Computed values

r2SCAN+rVV10 run on Y4Te3Se2S2 in C2/m finished: computed Eg = 1.62 eV